{"formula": "gaseous SbCl3(NHMe2)", "case": "name: trichloro(dimethylamine)antimony", "xc": "ωB97M-V//ωB97X-D3(BJ)", "Sb 5p character of the excess-electron orbital in the relaxed anion [%]": 75, "Cl 3p character of the excess-electron orbital in the relaxed anion [%]": 21, "RMS radius of the excess-electron orbital in the relaxed anion [Å]": 2.0}